Calculated properties

| Compound | System | Theory | Remark | Result |
|---|---|---|---|---|
| Ir4 cluster adsorbed on clean alpha-Al2O3(0001) | most stable structure located, not reacted with the substrate | r2SCAN+rVV10 | this method missed its lab check; the flat form isn't level | binding energy per atom against isolated adatoms (positive if bound) 2.39 eV; energy to detach one atom as an isolated adatom 3.44 eV; energy per atom relative to the bulk metal 2.98 eV; binding energy per atom against free atoms (positive if bound) 4.60 eV; energy to split into adsorbed clusters of 2 and 2 atoms 3.23 eV |
| a 4-atom Mo cluster on Ru(0001) | lowest form found, unreacted with the surface | r2SCAN+rVV10 | this method missed its lab check | binding energy per atom against isolated adatoms (positive if bound) -0.01 eV; energy to detach one atom as an isolated adatom 0.02 eV; energy per atom relative to the bulk metal 0.95 eV; binding energy per atom against free atoms (positive if bound) 5.04 eV; energy to split into adsorbed clusters of 2 and 2 atoms 0.38 eV |
| a 2-atom Au cluster on graphene | lowest form found, unreacted with the surface | r2SCAN+rVV10 | this method missed its lab check | binding energy per atom against isolated adatoms (positive if bound) 1.22 eV; energy to detach one atom as an isolated adatom 2.44 eV; energy per atom relative to the bulk metal 2.10 eV; binding energy per atom against free atoms (positive if bound) 1.72 eV |
| 6-atom Mo cluster on TiN(111), with a full layer of O in the places of the next N, and H on one O in three | most stable structure located, not reacted with the substrate | GGA-PBEsol | the same calculation in r2SCAN+rVV10 missed its lab check; rests on an intact structure that is metastable against reacting with the surface; an idealized termination | binding energy per atom against isolated adatoms (positive if bound) 1.97 eV; energy to detach one atom as an isolated adatom 3.33 eV; energy per atom relative to the bulk metal 2.59 eV; binding energy per atom against free atoms (positive if bound) 4.53 eV; energy to split into adsorbed clusters of 4 and 2 atoms 5.12 eV; energy to split into adsorbed clusters of 3 and 3 atoms 5.71 eV |
| Au cluster with 4 atoms on a free-standing MoS2 single layer containing V_S at one in 16 top S sites | most stable structure located, not reacted with the substrate | GGA-PBEsol | the same calculation in r2SCAN+rVV10 missed its lab check; each separated part has a vacancy of its own | binding energy per atom against isolated adatoms (positive if bound) -0.48 eV; energy to detach one atom as an isolated adatom -0.59 eV; energy to split into adsorbed clusters of 2 and 2 atoms -0.42 eV |
| cluster of 6 Au atoms on the bare GaN(10-10) surface | most stable structure located, not reacted with the substrate | r2SCAN+rVV10 | this method missed its lab check; a larger cell may hold a lower, longer shape | binding energy per atom against isolated adatoms (positive if bound) 0.81 eV; energy to detach one atom as an isolated adatom 0.94 eV; energy per atom relative to the bulk metal 0.72 eV; binding energy per atom against free atoms (positive if bound) 3.10 eV; energy to split into adsorbed clusters of 4 and 2 atoms 0.70 eV; energy to split into adsorbed clusters of 3 and 3 atoms 1.07 eV |
| Ir_5 on single-layer WS2 | most stable structure located, not reacted with the substrate | rev-vdW-DF2 | the same calculation in r2SCAN+rVV10 missed its lab check | binding energy per atom against isolated adatoms (positive if bound) 1.76 eV; energy to detach one atom as an isolated adatom 2.87 eV; energy per atom relative to the bulk metal 2.87 eV; binding energy per atom against free atoms (positive if bound) 4.84 eV |
| Rh_2/Si0.5Ge0.5(100)-(2×1) with each surface dimer atom capped by one H | minimum-energy geometry found, adsorbate–surface reaction allowed | HSE06+D3(BJ)//r2SCAN+rVV10 | the same calculation in r2SCAN+rVV10 missed its lab check; an atom lies within the surface; it reacts with the surface, and a lower structure may well be missing | binding energy per atom against isolated adatoms (positive if bound) 0.05 eV; binding energy per atom against free atoms (positive if bound) 4.35 eV |
| Cu_6 on unpassivated Si(100) p(2×2) (buckled-dimer reconstruction) | most stable structure located, not reacted with the substrate | HSE06+D3(BJ)//r2SCAN+rVV10 | the same calculation in r2SCAN+rVV10 missed its lab check; the program warned about an electronic state | binding energy per atom against isolated adatoms (positive if bound) 0.32 eV; binding energy per atom against free atoms (positive if bound) 3.18 eV; energy to split into adsorbed clusters of 4 and 2 atoms 0.12 eV |
| cluster of 6 Zn atoms on the bare AlN(10-10) surface | most stable structure located, not reacted with the substrate | r2SCAN+rVV10 | this method missed its lab check; a larger cell may hold a lower, longer shape | binding energy per atom against isolated adatoms (positive if bound) 0.21 eV; energy to detach one atom as an isolated adatom 0.00 eV; energy per atom relative to the bulk metal 0.40 eV; binding energy per atom against free atoms (positive if bound) 1.29 eV; energy to split into adsorbed clusters of 4 and 2 atoms 0.94 eV; energy to split into adsorbed clusters of 3 and 3 atoms 0.97 eV |
| a 6-atom Rh cluster on α-cristobalite SiO2(101) with 4.9 Cl per nm² | lowest form found, unreacted with the surface | r2SCAN+rVV10 | this method missed its lab check; may include a change of the surface itself; an atom lies within the surface; rests on an intact structure that is metastable against reacting with the surface | binding energy per atom against isolated adatoms (positive if bound) 1.71 eV; energy to detach one atom as an isolated adatom 2.27 eV; energy per atom relative to the bulk metal 2.64 eV; binding energy per atom against free atoms (positive if bound) 3.15 eV; energy to split into adsorbed clusters of 4 and 2 atoms 3.76 eV; energy to split into adsorbed clusters of 3 and 3 atoms 5.10 eV |
| a 2-atom Ag cluster on Co(0001) | lowest form found, unreacted with the surface | RPBE | the same calculation in r2SCAN+rVV10 missed its lab check | binding energy per atom against isolated adatoms (positive if bound) 0.03 eV; energy to detach one atom as an isolated adatom 0.05 eV; energy per atom relative to the bulk metal 0.04 eV; binding energy per atom against free atoms (positive if bound) 1.98 eV |
| a 2-atom Al cluster on Ti(0001) | lowest form found, unreacted with the surface | RPBE | the same calculation in r2SCAN+rVV10 missed its lab check; the slab's magnetism may be an artefact | binding energy per atom against isolated adatoms (positive if bound) 0.08 eV; energy to detach one atom as an isolated adatom 0.17 eV; energy per atom relative to the bulk metal -0.18 eV; binding energy per atom against free atoms (positive if bound) 3.34 eV |
| a 2-atom Au cluster on bare TiC(100) | lowest form found, unreacted with the surface | GGA-PBEsol | the same calculation in r2SCAN+rVV10 missed its lab check | binding energy per atom against isolated adatoms (positive if bound) 0.35 eV; energy to detach one atom as an isolated adatom 0.69 eV; energy per atom relative to the bulk metal 0.95 eV; binding energy per atom against free atoms (positive if bound) 2.79 eV |
| a 5-atom Rh cluster on bare wurtzite ZnO(10-10) | lowest form found, unreacted with the surface | GGA-PBEsol | the same calculation in r2SCAN+rVV10 missed its lab check; the flat form isn't level | binding energy per atom against isolated adatoms (positive if bound) 1.76 eV; energy to detach one atom as an isolated adatom 2.59 eV; energy per atom relative to the bulk metal 2.16 eV; binding energy per atom against free atoms (positive if bound) 4.52 eV |
| cluster of 3 Cu atoms on the bare monoclinic HfO2(-111) surface | most stable structure located, not reacted with the substrate | GGA-PBEsol | the same calculation in r2SCAN+rVV10 missed its lab check | binding energy per atom against isolated adatoms (positive if bound) 0.96 eV; energy to detach one atom as an isolated adatom 0.97 eV; energy per atom relative to the bulk metal 1.64 eV; binding energy per atom against free atoms (positive if bound) 2.43 eV |